First-principles data

According to HSE06 on r2SCAN geometries, SnO2 (P42/mnm) with I on 2.08% of the O sites (1.1×10²¹ cm⁻³) (periodic array of neutral dopants, at the undoped r2SCAN lattice, site symmetry m, no spin-orbit coupling) (remark: not checked against measurements; another form is close in energy, and other methods may prefer it) has a calculated mean energy of the I p level in the gap (above the valence band edge) of 0.44 eV, a calculated bottom of the I p level in the gap (above the valence band edge) of 0.29 eV, a calculated top of the I p level in the gap (above the valence band edge) of 0.58 eV, a filling of the I p level in the gap of 100 % and a share on I of the I p level in the gap of 31 %.